First-principles data

## K4SnSe4 [P-43n]
r2SCAN+rVV10 results
mass per unit volume: 3.23 g/cm3
energy above the convex hull of competing phases: -35 meV per atom
cohesive energy: 3.20 eV/atom
measured: K4SnSe4 (orthorhombic): density 3.13 g/cm³ (single crystal, calculated from X-ray cell)